[WC] MoSe2, sheet: conduction band minimum below the vacuum level = 3.81 eV
[DFT (PBEsol)] alpha-Ga2O3 (R-3c), (0001) surface, 11.2 Å film: conduction band minimum below the vacuum level = 4.09 eV [experiment: Ga2O3 (C2/m): electron affinity 4 eV]
[r2SCAN meta-GGA] MnS2 (P-1, no. 2), sheet, 1 ML: conduction band minimum below the vacuum level = 5.29 eV
[r2SCAN+rVV10] SnF4 (I4/mmm, no. 139), sheet, 2L: conduction band minimum below the vacuum level = 6.66 eV
[optB88-vdW] Mo3SSe5 (Cm), sheet, 3 layers (remark: doubtful): conduction band minimum below the vacuum level = 4.03 eV
[DFT (PBE)] HfO2, (100) film, slab thickness of about 8 Å: conduction band minimum below the vacuum level = 3.03 eV
[DFT (PBE)] In2Ga2P3As(11-20) surface (R3m, no. 160), 10.2 Å slab: conduction band minimum below the vacuum level = 4.10 eV
[DFT (PBE)] Bi4Sb2STe8 (C2/m), sheet, 2 layers: conduction band minimum below the vacuum level = 4.42 eV